Calculated properties

Calculations on MoF6 on am-HfO2 with a surface OH concentration of 6.7×10¹⁴ cm⁻² (molecular adsorbate, areal density 0.84 nm⁻²) with RPBE-D3//r²SCAN+rVV10 (remark: not checked against measurements; partly dissociated, with a bond stretched by over 18%; one small patch, and a learned potential made the glass; a bond of the surface opens) yield an adsorption energy (negative if bound) of -1.37 eV. With rev-vdW-DF2//r²SCAN+rVV10, we obtain for Mo(NtBu)2(NMe2)2 adsorbed on β-Si3N4(0001) with 6.0 F and 6.0 NH per nm² (molecular adsorbate, areal density 0.67 nm⁻²) (remark: not checked against measurements) an adsorption energy (negative if bound) of -0.60 eV. With RPBE-D3//r²SCAN+rVV10, we obtain for SiH2(NEt2)2 adsorbed on bare bixbyite Y2O3(111) (molecular adsorbate, areal density 0.52 nm⁻²) (remark: not checked against measurements) an adsorption energy (negative if bound) of -1.95 eV. Calculations on Cu(hfac)(cod) adsorbed on Cu(111) (cod: 1,5-cyclooctadiene, hfac: hexafluoroacetylacetonate) with RPBE//rev-vdW-DF2 (remark: the same calculation in rev-vdW-DF2 missed its lab check; some starts fell apart, so it may be short-lived) yield an adsorption energy (negative if bound) of 0.80 eV and a formation energy (against Cu(s), CH4(g), H2O(g), HF(g) and H2(g)) of 21.69 eV. Calculations on adsorbed NO on alpha-quartz SiO2(0001), 9.7 geminal SiOH/nm² (molecular adsorbate, areal density 0.70 nm⁻²) with rev-vdW-DF2//r²SCAN+rVV10 (remark: the same calculation in r2SCAN+rVV10 missed its lab check) yield an adsorption energy (negative if bound) of -0.13 eV. Calculations on EtNH2 adsorbed on Si(100)-(2×1), with one H on each dimer atom (molecular adsorbate, areal density 0.85 nm⁻²) with RPBE-D3//r²SCAN+rVV10 (remark: not checked against measurements) yield an adsorption energy (negative if bound) of -0.28 eV. Calculations on PH3 on a Si0.5Ge0.5(100) slab with Si-bound OH and Ge-bound H on each dimer, on alternating sides of the row (molecular adsorbate, areal density 0.82 nm⁻²) with HSE06-D3//r²SCAN+rVV10 (remark: not checked against measurements; one random arrangement of the alloy) yield an adsorption energy (negative if bound) of -0.40 eV. Calculations on SiF4 adsorbed on hydroxylated α-Al2O3(0001) with 15.3 × 10¹⁴ bridging OH per cm² (molecular adsorbate, areal density 0.73 nm⁻²) with ωB97M-V//r²SCAN+rVV10 (remark: not checked against measurements; a bond of the surface opens) yield an adsorption energy (negative if bound) of -0.74 eV. Calculations on tricarbonyl(1,3-cyclohexadiene)ruthenium adsorbed on bare Mo(110) (molecular adsorbate, areal density 0.89 nm⁻²) with rev-vdW-DF2 (remark: the same calculation in r2SCAN+rVV10 missed its lab check) yield an adsorption energy (negative if bound) of -5.11 eV. With rev-vdW-DF2//r²SCAN+rVV10, we obtain for GaMe3 adsorbed on hydroxylated wurtzite ZnO(10-10), with 3.0 terminal OH, 3.0 bridging OH and 3.0 H2O per nm² (molecular adsorbate, areal density 0.75 nm⁻²) (remark: not checked against measurements; a bond of the surface opens) an adsorption energy (negative if bound) of -0.81 eV. Calculations on Al(N(CH3)2)2(acac) adsorbed on Al-terminated θ-CuAl2(001) (acac: acetylacetonate) with r²SCAN+rVV10//rev-vdW-DF2 (remark: the same calculation in rev-vdW-DF2 missed its lab check) yield an adsorption energy (negative if bound) of -3.02 eV and a formation energy (against Al(s), CH4(g), H2O(g), NH3(g) and H2(g)) of 4.87 eV. With r²SCAN+rVV10, we obtain for ZrCp(NMe2)3 adsorbed on bare anatase TiO2(101) (molecular adsorbate, areal density 0.52 nm⁻²) (remark: not checked against measurements) an adsorption energy (negative if bound) of -1.80 eV. With RPBE-D3//r²SCAN+rVV10, we obtain for MoO2Cl2 on the AlN(0001) surface with 3/4 ML NH2 and 1/4 ML NH3 on the top Al atoms (molecular adsorbate, areal density 1.00 nm⁻²) (remark: not checked against measurements; the slab has an unscreened polarization field) an adsorption energy (negative if bound) of -0.56 eV. With vdW-DF2, we obtain for N2H4 adsorbed on bare W(110) (coverage 0.88 per nm², intact) (remark: the same calculation in r2SCAN+rVV10 missed its lab check) an adsorption energy (negative if bound) of -1.29 eV. With r²SCAN+rVV10//rev-vdW-DF2, we obtain for cyclopentadiene on the Ni(111) surface (remark: the same calculation in rev-vdW-DF2 missed its lab check) an adsorption energy (negative if bound) of -1.86 eV and a formation energy (against CH4(g) and H2(g)) of 4.91 eV. With optB88-vdW//rev-vdW-DF2, we obtain for the Al(N(CH3)2)2(Me-amd) adsorbate on the (Al,Ir)-terminated IrAl(110) slab (Me-amd: N,N'-dimethylacetamidinate) (remark: the same calculation in rev-vdW-DF2 missed its lab check) an adsorption energy (negative if bound) of -3.02 eV and a formation energy (against Al(s), CH4(g), NH3(g) and H2(g)) of 3.28 eV.